{"formula": "Si-rich hydrogenated amorphous silicon nitride (a-SiN:H, 13 at.% H, Si52N56H16 supercell)", "case": "reaction Si-Si + H2 → Si-H + H-Si of one molecule with one Si-Si bond, at one 2.43 Å bond picked as typical, with the attacked Si bonded to 1 H, 2 N and 1 Si, and the leaving Si to 3 N and 1 Si at angles of 91°, 98° and 145° to the bond, before the molecule comes", "xc": "r2SCAN+rVV10", "remark": "the glass is a bond-switching model", "Bader charge on the attacked Si atom [e]": 2.26, "Bader effective charge of the departing Si atom [e]": 2.22}
{"formula": "densified amorphous SiO2", "case": "reaction Si-O + NH3 → Si-NH2 + H-O of one molecule with one Si-O bond, at one 1.62 Å bond picked as typical, with the attacked Si bonded to 4 O, and the leaving O to 2 Si at an angle of 125° to the bond, before the molecule comes", "xc": "r2SCAN+rVV10", "remark": "the glass is a bond-switching model", "Bader charge on the attacked Si atom [e]": 3.27, "Bader effective charge of the departing O atom [e]": -1.62}
{"formula": "amorphous SiOCN with 11% H (modelled as Si40O40N18C10H14)", "case": "reaction Si-C + HBr → Si-Br + H-C of one molecule with one Si-C bond, at one 1.88 Å bond picked as typical, with the attacked Si bonded to 2 O, 1 N and 1 C, and the leaving C to 2 H and 2 Si at angles of 106°, 106° and 129° to the bond, before the molecule comes", "xc": "r2SCAN+rVV10", "remark": "the glass is a bond-switching model", "Bader charge on the attacked Si atom [e]": 3.11, "Bader effective charge of the departing C atom [e]": -1.49}
{"formula": "hydrogenated amorphous silicon carbide (SiC:H) with 42% H (modelled as Si40C44H60)", "case": "reaction Si-Si + H2S → Si-SH + H-Si of one molecule with one Si-Si bond, at one 2.21 Å bond picked for a low transition state, with the attacked Si bonded to 1 H, 2 C and 1 Si, and the leaving Si to 3 C and 1 Si at angles of 88°, 100° and 115° to the bond, at the transition state", "xc": "r2SCAN+rVV10", "remark": "the glass is a bond-switching model; other bonds change too; the attacked bond doesn't fully break", "Bader charge on the attacked Si atom [e]": 2.56, "Bader effective charge of the departing Si atom [e]": 2.55, "QTAIM charge of the molecule's S atom [e]": -0.43, "q_Bader(transferred H) [e]": -0.74}
{"formula": "La2Si2O7 (amorphous)", "case": "reaction Si-O + H2S → Si-SH + H-O of one molecule with one Si-O bond, at one 1.66 Å bond picked as typical, with the attacked Si bonded to 4 O, and the leaving O to 2 Si at an angle of 118° to the bond, before the molecule comes", "xc": "r2SCAN+rVV10", "remark": "a learned potential made the glass", "Bader charge on the attacked Si atom [e]": 3.21, "Bader effective charge of the departing O atom [e]": -1.65}
{"formula": "amorphous SiOₓ with x = 1.75 (modelled as Si40O70)", "case": "reaction Si-O + H2 → Si-H + H-O of one molecule with one Si-O bond, at one 1.62 Å bond picked as typical, with the attacked Si bonded to 4 O, and the leaving O to 2 Si at an angle of 125° to the bond, in the product", "xc": "r2SCAN+rVV10", "remark": "the glass is a bond-switching model", "Bader charge on the attacked Si atom [e]": 3.14, "Bader effective charge of the departing O atom [e]": -1.50, "Bader charge q of the attacking H from the incoming molecule [e]": -0.66, "q_Bader(transferred H) [e]": 0.68}